Calculated properties

Formula; System; Method; Alloy formation energy referenced to the corresponding SnSeTe and SnSTe sheets [meV atom⁻¹]
Sn4Se3STe4; sheet; MACE-MPA-0 (machine-learned potential); 0.515